With HSE06 hybrid DFT, we obtain for Fe<sub>2</sub>Co<sub>2</sub>Ni<sub>3</sub>Au<sub>5</sub> intermetallic (Cm) (remark: doubtful: it includes the strain energy of another functional's geometry) an energy of formation of -0.02 eV/atom. Calculations on Rh<sub>2</sub>CuAl<sub>3</sub> intermetallic (P4/mmm) with r2SCAN meta-GGA yield an energy of formation of -0.86 eV/atom. With HSE06 hybrid DFT, we obtain for BiPS (Pnma) (remark: doubtful: it includes the strain energy of another functional's geometry) an energy of formation of -0.03 eV/atom. Calculations on Hf4Ni4BiSb3 (Fmm2) with rVV10 yield an energy of formation of -0.38 eV/atom.